Calculated properties

Crystal & Space group & System & Method & Remark & Hole effective mass (harmonic mean over directions) [m₀] & lab value \\
\hline
10H-ZnS & P63mc & -1.5% uniaxial strain along [11-20], other dimensions held & DFT-r2SCAN & - & 0.497 & unstrained ZnS (phase not stated): hole mass = 0.59 m_e \\
Na3Cu2F5 & I4/mmm & - & DFT-PBEsol & doubtful: the gap is so narrow that the bands may be inverted & 4.227 & - \\